compound	space group	functional	remark	formation energy [eV/atom]
orthorhombic Ni₂BaSi	Pmmn	HSE06	doubtful: it includes the strain energy of another functional's geometry	-0.46
Cd2Ge2P3As	C2	HSE06	-	-0.15
cubic AlMoWTi	F4̄3m	HSE06	doubtful: it includes the strain energy of another functional's geometry	-0.14
hexagonal MoNb₃N₄	P6̄m2	PET-OMat-S (machine-learned potential)	-	-0.84